DFT-HSE06 run on bixbyite In2O3 (space group Ia-3), Ti on In's site next to Zn on In's site, charge +1, spin 1/2, on the In site with 6 O at a mean 2.19 Å and the In site with 6 O at a mean 2.19 Å, about C1 symmetry, nucleus: In with 6 O at 2.15 to 2.26 Å, 2.26 Å from the atom with the most spin (remark: a lower, rearranged state exists; the isotropic part lacks core polarization) finished: smallest-magnitude principal value of the ¹¹⁵In hyperfine tensor = -55.9 MHz, intermediate-magnitude principal value of the ¹¹⁵In hyperfine tensor = -57.9 MHz, largest-magnitude principal value of the ¹¹⁵In hyperfine tensor = -62.7 MHz